Simulation summary

Task: estimate the r2SCAN result for TaNbO4 [P2/c].
Answer: mean Bader basin volume (Ta) 9.1 Å³, mean Bader basin volume (Nb) 11.6 Å³ and mean Bader basin volume (O) 12.5 Å³

Task: estimate the r2SCAN result for Sr2Ni7P4 [Pmn21].
Answer: plasma frequency 1.90 eV, rms Fermi velocity 1.85 ×10⁵ m/s, resistivity times mean free path 27.5 ×10⁻¹⁶ Ω m², lowest plasma frequency 1.35 eV, highest plasma frequency 2.58 eV and resistivity times mean free path along best axis 16.6 ×10⁻¹⁶ Ω m²

Q: What does r2SCAN give for GdThB8 [Cmmm, orthorhombic]?
A: The electrons per atom (filled shells, Th 5f) is 0.7, the band centre from the Fermi level (filled shells, Th 5f) is -2.60 eV, the electrons per atom (filled shells, B 2p) is 2.4 and the band centre from the Fermi level (filled shells, B 2p) is -5.28 eV.

Task: estimate the r2SCAN result for Gd$_{3}$GaO [Pm-3m, no. 221].
Answer: shear modulus 48.6 GPa, Young's modulus 122 GPa, Poisson ratio 0.26, density 8.61 g/cm³, hydrostatic bulk modulus 85.6 GPa and universal anisotropy index 0.13

Q: What does r2SCAN+rVV10 give for FrZnAmSe$_{3}$ [Cmcm, no. 63]?
A: The spin polarisation of current is 100 %.

Task: estimate the r2SCAN result for Sr3CdTa2O9 [C2].
Answer: hole mass (at 14° from [10−1]) 1.7 m_e, hole mass (along b) 1.8 m_e and hole mass (at 3° from [101]) 3.3 m_e

Q: What does r2SCAN+rVV10 give for Bi2Ge3Te6 [R-3m]?
A: The electrons per atom (filled shells, Te 5s) is 1.8, the band centre from the valence band top (filled shells, Te 5s) is -11.10 eV, the electrons per atom (filled shells, Te 5p) is 4.2 and the band centre from the valence band top (filled shells, Te 5p) is -2.63 eV.

Q: What does r2SCAN give for Mn$_{3}$FeRh$_{12}$ [P4/mmm, no. 123]?
A: The plasma frequency is 4.71 eV, the rms Fermi velocity is 3.50 ×10⁵ m/s, the resistivity times mean free path is 8.48 ×10⁻¹⁶ Ω m², the lowest plasma frequency is 4.12 eV, the highest plasma frequency is 4.97 eV and the resistivity times mean free path along best axis is 7.73 ×10⁻¹⁶ Ω m².